Simulation summary

Formula	System	Method	Remark	Forward reaction barrier [eV]	Activation energy for the reverse reaction, E_a,r [eV]	E_FS − E_IS [eV]
a regular Hf-O bond near the interface of amorphous HfO2 on monolayer WSe2	2.4 Å into the amorphous HfO2 from interface 1, total charge 0, reaction: Hf-O + HF → Hf-F + H-O	HISS	one path at one site in one model; not checked against measurements	1.09	1.39	-0.30